Calculated properties

r2SCAN predicts that CeZn2Al2 (I4/mmm, no. 139) has a mass per unit volume of 5.62 g/cm3, a signed distance to the hull of all other phases (positive above) of -65 meV/atom, an E_coh of 3.29 eV per atom and a DOS at the Fermi level of 0.34 per eV per atom.
r2SCAN+rVV10 gives RuIn3 (P4_2/mnm, no. 136) a mass per unit volume of 8.33 g/cm3, a signed distance to the hull of all other phases (positive above) of -217 meV/atom and an E_coh of 3.89 eV per atom.
r2SCAN predicts that beta-As2Te3 (spin-unpolarized) has a mass per unit volume of 5.99 g/cm3 and an E_coh of 2.48 eV per atom. Experiment gives As2Te3 (C2/m) a cohesive energy of 2.64 eV per atom (heats of formation). Experiment gives As2Te3 (monoclinic, C2/m) a density of 6.25 g/cm³.
r2SCAN+rVV10 gives BeSiAs2 (Pna2_1, no. 33) a mass per unit volume of 4.13 g/cm3, a signed distance to the hull of all other phases (positive above) of 13 meV/atom and an E_coh of 3.99 eV per atom.
r2SCAN+rVV10 gives Bi8Se7 (P-3m1, no. 164) a mass per unit volume of 8.12 g/cm3, a signed distance to the hull of all other phases (positive above) of 6 meV/atom, an E_coh of 2.95 eV per atom and a DOS at the Fermi level of 0.06 per eV per atom.
r2SCAN gives Ba2SnGeF12 (R-3, no. 148) (spin-unpolarized) a mass per unit volume of 5.08 g/cm3 and an E_coh of 4.69 eV per atom.
r2SCAN gives AcIr3Ga2 (P6/mmm, no. 191) a mass per unit volume of 14.38 g/cm3, a signed distance to the hull of all other phases (positive above) of -63 meV/atom, an E_coh of 5.83 eV per atom and a DOS at the Fermi level of 0.52 per eV per atom.
r2SCAN predicts that α-B2O3 (P3121) has a mass per unit volume of 2.53 g/cm3, a signed distance to the hull of all other phases (positive above) of -1885 meV/atom and an E_coh of 6.69 eV per atom. When it is measured, the density is 2.56 g/cm³ (B2O3-I (hexagonal)) and the cohesive energy is 6.4718 eV per atom (hexagonal, 0 K).
r2SCAN+rVV10 gives SrAg8Al4 (I4/mmm) a mass per unit volume of 7.55 g/cm3, a signed distance to the hull of all other phases (positive above) of -5 meV/atom, an E_coh of 3.42 eV per atom and a DOS at the Fermi level of 0.28 per eV per atom.
PBEsol predicts that Ag2HgSnSe4 (Pmn2_1, no. 31) has a mass per unit volume of 6.47 g/cm3, a signed distance to the hull of all other phases (positive above) of 14 meV/atom and a DOS at the Fermi level of 0.01 per eV per atom. Experimentally, it has a density of 6.523 g/cm³ (orthorhombic, calculated from X-ray cell).
r2SCAN0 predicts that Ba7PdAl16O32 (P1) has a mass per unit volume of 4.10 g/cm3 and a signed distance to the hull of all other phases (positive above) of 44 meV/atom.
r2SCAN+rVV10 gives CuIn3Se5 (P1, no. 1) a mass per unit volume of 5.55 g/cm3, a signed distance to the hull of all other phases (positive above) of 4 meV/atom and an E_coh of 3.45 eV per atom.
r2SCAN gives Zr3Pt4 (R-3, no. 148) a mass per unit volume of 13.76 g/cm3, a signed distance to the hull of all other phases (positive above) of 33 meV/atom, an E_coh of 6.83 eV per atom and a DOS at the Fermi level of 0.49 per eV per atom.
PBEsol gives Sc2Zr3N4 (P-3m1, no. 164) a mass per unit volume of 6.03 g/cm3, a signed distance to the hull of all other phases (positive above) of 40 meV/atom and a DOS at the Fermi level of 0.35 per eV per atom.
r2SCAN predicts that ZrTa2N (P4/nmm) has a mass per unit volume of 12.59 g/cm3, a signed distance to the hull of all other phases (positive above) of 36 meV/atom, an E_coh of 7.54 eV per atom and a DOS at the Fermi level of 0.62 per eV per atom.
r2SCAN+rVV10 predicts that ZnNiSi2O6 (C2/c, no. 15) has a mass per unit volume of 4.35 g/cm3, a signed distance to the hull of all other phases (positive above) of 10 meV/atom and an E_coh of 5.72 eV per atom.
r2SCAN gives CrRh5 (Cmmm, no. 65) a mass per unit volume of 11.52 g/cm3, a signed distance to the hull of all other phases (positive above) of 1 meV/atom, an E_coh of 5.22 eV per atom and a DOS at the Fermi level of 0.97 per eV per atom.
r2SCAN gives BaPd3Hg2 (P6/mmm) a mass per unit volume of 10.88 g/cm3, a signed distance to the hull of all other phases (positive above) of -50 meV/atom, an E_coh of 3.08 eV per atom and a DOS at the Fermi level of 0.28 per eV per atom.
r2SCAN+rVV10 gives La2AsS (R-3m, no. 166) a mass per unit volume of 5.84 g/cm3, an E_coh of 5.82 eV per atom and a DOS at the Fermi level of 0.363 per eV per atom.
r2SCAN+rVV10 gives Hg2SiTe4 (I-4, no. 82) a mass per unit volume of 6.94 g/cm3, a signed distance to the hull of all other phases (positive above) of -18 meV/atom and an E_coh of 2.46 eV per atom.
revTPSS gives Mg3HfCu8 (P3m1) a mass per unit volume of 7.55 g/cm3 and a DOS at the Fermi level of 0.53 per eV per atom.
r2SCAN gives V2Mo2O11 (Cm, no. 8) a mass per unit volume of 3.61 g/cm3, a signed distance to the hull of all other phases (positive above) of 56 meV/atom and an E_coh of 5.66 eV per atom.
r2SCAN+rVV10 gives YSc2Sb (P4_2/n, no. 86) a mass per unit volume of 4.83 g/cm3, a signed distance to the hull of all other phases (positive above) of 116 meV/atom, an E_coh of 4.55 eV per atom and a DOS at the Fermi level of 0.87 per eV per atom.
r2SCAN+rVV10 predicts that BaWO4 (P2_1/c, no. 14) has a mass per unit volume of 7.35 g/cm3, a signed distance to the hull of all other phases (positive above) of 14 meV/atom and an E_coh of 6.56 eV per atom. Experiment gives BaWO4 (tetragonal, I41/a) a density of 6.35 g/cm³.
r2SCAN predicts that shandite-type Pd3Tl2S2 has a mass per unit volume of 9.29 g/cm3, a signed distance to the hull of all other phases (positive above) of -20 meV/atom, an E_coh of 3.61 eV per atom and a DOS at the Fermi level of 0.50 per eV per atom.
r2SCAN gives Ta7Nb8C16Bi (P-1, no. 2) a mass per unit volume of 10.87 g/cm3, a signed distance to the hull of all other phases (positive above) of 214 meV/atom, an E_coh of 7.65 eV per atom and a DOS at the Fermi level of 0.30 per eV per atom.
r2SCAN+rVV10 gives Li3ScBr6 (C2, no. 5) a mass per unit volume of 3.73 g/cm3, a signed distance to the hull of all other phases (positive above) of 3 meV/atom and an E_coh of 3.61 eV per atom.
r2SCAN gives Ca2Pd2Sb (Fdd2) a mass per unit volume of 5.97 g/cm3, a signed distance to the hull of all other phases (positive above) of 71 meV/atom, an E_coh of 3.86 eV per atom and a DOS at the Fermi level of 0.58 per eV per atom.
r2SCAN+D4 predicts that Ge2AsS2 (C2/m, no. 12) has a mass per unit volume of 3.93 g/cm3, a signed distance to the hull of all other phases (positive above) of 194 meV/atom and a DOS at the Fermi level of 0.18 per eV per atom.
r2SCAN gives Cu2HfGa (P6_3/mmc, no. 194) a mass per unit volume of 10.56 g/cm3, a signed distance to the hull of all other phases (positive above) of 25 meV/atom, an E_coh of 4.59 eV per atom and a DOS at the Fermi level of 0.37 per eV per atom.
r2SCAN+D4 predicts that Sb4SiTe7 (P-3m1) has a mass per unit volume of 6.19 g/cm3 and a signed distance to the hull of all other phases (positive above) of 66 meV/atom.
vdW-DF3-opt2 predicts that Lu(SH)S (Cmc2_1, no. 36) has a mass per unit volume of 4.67 g/cm3 and a signed distance to the hull of all other phases (positive above) of 28 meV/atom.